Simulation summary

When MgIn₃Ru₄O₁₆ (space group P2) is calculated with DFT-r2SCAN, the formation energy per atom is -1.43 eV atom⁻¹.